Calculated properties

crystal & space group & case & functional & result \\
\hline
TiS$_3$ & P2$_1$/m, No. 11 & I-for-S substitution (site 1 of 3), with 4.17% iodine & r²SCAN+D3(BJ) & unit cell dimension a 4.972 Å; cell parameter along the b axis 3.405 Å; unit-cell parameter c 8.965 Å; avg. dopant–NN distance 2.571 Å; relative change in mean atomic volume 2.278 % \\
AlLa$_3$O$_6$ & Cmc2$_1$, No. 36 & Br-for-O substitution (site 3 of 4), site fraction 1/24 & hybrid DFT (HSE06) & unit cell dimension a 9.462 Å; cell parameter along the b axis 11.89 Å; unit-cell parameter c 5.675 Å; avg. dopant–NN distance 2.606 Å; relative change in mean atomic volume 3.123 % \\
AuCo$_2$Se$_4$ & I4$_1$/amd, No. 141 & - & DFT-PBEsol & unit cell dimension a 7.136 Å; unit-cell parameter c 10.08 Å \\
Zr$_2$Hf$_2$N$_3$ & P-1, No. 2 & - & DFT (r2SCAN) & unit cell dimension a 3.248 Å; cell parameter along the b axis 5.535 Å; unit-cell parameter c 5.632 Å \\
Sn$_3$Pd$_2$RhY$_3$ & P31m, No. 157 & Ge-for-Sn substitution, site fraction 1/9 & DFT (r2SCAN) & unit cell dimension a 7.636 Å; unit-cell parameter c 3.757 Å; average bond length at the dopant site (12 nearest neighbors) 3.097 Å; relative change in mean atomic volume -1.348 % \\
InSiTe$_3$ & P-31m, No. 162 & Fe-for-In substitution, site fraction 1/6 & r²SCAN+rVV10 & unit cell dimension a 7.047 Å; unit-cell parameter c 7.207 Å; average bond length at the dopant site (6 nearest neighbors) 2.854 Å; relative change in mean atomic volume -1.206 % \\
Fe6Co2PdNi3 & P2/m & - & DFT-PBEsol & unit cell dimension a 5.021 Å; cell parameter along the b axis 3.557 Å; unit-cell parameter c 7.896 Å \\
TiHf$_3$S$_7$Se & Cm, No. 8 & Ta-for-Hf substitution (next to 4 S and 2 Se), site fraction 1/9 & r²SCAN+D3(BJ) & unit cell dimension a 13.32 Å; cell parameter along the b axis 3.571 Å; unit-cell parameter c 12.36 Å; average bond length at the dopant site (6 nearest neighbors) 2.500 Å; relative change in mean atomic volume -1.287 % \\
CdHg2Te3 & P3m1 & Au substituting for Hg (site 3 of 4), 1 in 12 & DFT (r2SCAN) & unit cell dimension a 4.631 Å; unit-cell parameter c 22.62 Å; average bond length at the dopant site (4 nearest neighbors) 2.728 Å; relative change in mean atomic volume -1.259 % \\
Sr2ZnNBi & P21/m & - & hybrid DFT (HSE06) & unit cell dimension a 7.216 Å; cell parameter along the b axis 4.249 Å; unit-cell parameter c 8.943 Å; calculated density 5.927 g/cm3; mean distance to the closest neighbouring atom 2.336 Å; β (conventional cell) 108.7 degrees \\
SnPtMg$_4$ & R-3m, No. 166 & In-for-Mg substitution (10-fold site), with 6.25% indium & DFT (r2SCAN) & unit cell dimension a 4.608 Å; unit-cell parameter c 22.54 Å; average bond length at the dopant site (10 nearest neighbors) 3.030 Å; relative change in mean atomic volume 0.253 % \\
ordered PdIn$_{0.5}$Ga$_{0.5}$ & P4/mmm, No. 123 & - & DFT (r2SCAN) & unit cell dimension a 3.088 Å; unit-cell parameter c 6.710 Å; calculated density 10.31 g/cm3; mean distance to the closest neighbouring atom 2.695 Å; minimum atomic pair distance r$_{min}$ 2.632 Å \\
In$_3$Mg$_5$Sr$_2$ & P-4m2, No. 115 & - & DFT (r2SCAN) & unit cell dimension a 4.687 Å; unit-cell parameter c 13.08 Å \\
Zr$_2$ScBa$_3$O$_9$ & P-3m1, No. 164 & Sr-for-Ba substitution (site 2 of 2), site fraction 1/6 & DFT (r2SCAN) & unit cell dimension a 5.921 Å; unit-cell parameter c 7.249 Å; average bond length at the dopant site (12 nearest neighbors) 2.946 Å; relative change in mean atomic volume -0.965 % \\
alpha-SrCN2 & Pnma & Ba substituting for Sr, 1 in 8 & hybrid DFT (HSE06) & unit cell dimension a 12.56 Å; cell parameter along the b axis 4.017 Å; unit-cell parameter c 5.434 Å; average bond length at the dopant site (6 nearest neighbors) 2.787 Å; relative change in mean atomic volume 2.155 % \\
NiPtZr$_2$Ge$_4$ & Pm, No. 6 & - & DFT-PBEsol & unit cell dimension a 5.626 Å; cell parameter along the b axis 3.797 Å; unit-cell parameter c 6.371 Å; calculated density 8.868 g/cm3; mean distance to the closest neighbouring atom 2.501 Å; average bond length from Pt to its 6 closest atoms 2.527 Å \\